compound	space group	case	functional	remark	result
beta-silicon nitride	#176	Si<sub>N</sub>-Vac<sub>N</sub> pair, on the N site with 3 Si neighbours at a mean 1.73 Å and the N site with 3 Si neighbours at a mean 1.74 Å, net spin 1 μB at charge +1 and 0 μB at charge 0, in a metastable form at charge +1	DD-r2SCAN	-	mass-weighted atomic displacement between the relaxed +1 and 0 charge states 1.77 amu^½ Å; largest atom displacement on changing charge state, +1/0 0.17 Å
diamond cubic silicon	#227	Sn<sub>Si</sub>-Si<sub>i</sub> pair, net spin 1 μB at charge +1 and 0 μB at charge 0, in a metastable form at charge +1	HSE06	one charge is never the lowest (negative U); it has rearranged away from the named sites; the pair isn't bound at some charges	mass-weighted atomic displacement between the relaxed +1 and 0 charge states 8.86 amu^½ Å; largest atom displacement on changing charge state, +1/0 1.30 Å
monoclinic hafnium oxide	-	Nb<sub>Hf</sub>-Vac<sub>O</sub> pair, on the O site with 4 Hf neighbours at a mean 2.20 Å, net spin 2 μB at charge -1 and 1 μB at charge -2	HSE06	-	mass-weighted atomic displacement between the relaxed -1 and -2 charge states 2.40 amu^½ Å; largest atom displacement on changing charge state, -1/-2 0.16 Å
wurtzite gallium nitride	#186	point defect Vac<sub>Ga</sub>, net spin 3 μB at charge 0 and 2 μB at charge -1	DD-r2SCAN	the spin is unsure	mass-weighted atomic displacement between the relaxed 0 and -1 charge states 1.70 amu^½ Å; largest atom displacement on changing charge state, 0/-1 0.12 Å